First-principles data

1. Ru(0001) (clean) vs. a-SiO2 (4.1 OH nm⁻²), initial uptake of tricarbonyl(trimethylenemethane)ruthenium after the inhibitor acetic acid (100 Pa; a layer with a one-molecule gap in each cell wherever it stays), precursor at 10 Pa: transition-state theory on rev-vdW-DF2//r2SCAN+rVV10 (no better than guessing on published processes) (remark: this method missed its lab check on sticking probabilities; first steps on ideal surfaces, not a film's selectivity; one patch of a glass that a learned potential made; the limits are for a further step that takes 1 s or no time; the reference surface relaxed to a lower form; the slab has a lower form; this approach missed its lab check on selectivity; uptake on Ru(0001) is rough) lower limit of log_10[R_uptake(Ru(0001))/R_uptake(SiO2)] at 150 °C -11.7, upper end of the range of log10(rate on Ru(0001) / rate on SiO2) for uptake at 150 °C -10.2